Simulation summary

We ran DFT-PBEsol on Sr2CaB6O12 in R-3 (at the lattice parameters of Ba2CaB6O12) and found that its theoretical Eg (direct) is 5.237 eV.
We ran DD-r2SCANH on NaHg2GaS4 in I-42m (+1.5% biaxial strain in the (001) plane) and found that its theoretical Eg (direct) is 1.773 eV.
We ran DFT-r2SCAN on In4Al3Sb7 in R3m (biaxially strained by +3% in the (0001) plane) and found that its theoretical Eg (direct) is 0.366 eV.
We ran DFT (LDA) on C2H8IN in C2/m (at 3 GPa) and found that its theoretical Eg (direct) is 4.539 eV.